WSeS (P-3m1), sheet, 2 layers | HSE06@PBE | ionization potential 5.79 eV
CoNiSi₄ (Pmmn), substitutional manganese impurity at the cobalt site (Mn_Co), 1 of 4 replaced | DFT (PBE) | density of states within about 0.4 eV of the Fermi level 0.311 states/eV per atom
Li2Pt (P6/mmm), (11-20) surface, 6.3 Å film | DFT (PBEsol) | mean distance to the nearest neighbour 2.416 Å | distance between the film's outermost nuclei 4.165 Å | shortest distance between two atoms 2.284 Å
Ti9WGe6 (Amm2), Sb substituting for Ge (site 2 of 4), 1 in 12 | DFT (PBE) | lattice constant a 5.202 Å | lattice constant b 12.98 Å | lattice constant c 7.721 Å | mean distance from the doped site to its 11 nearest neighbours 2.824 Å | change in volume per atom 1.449 %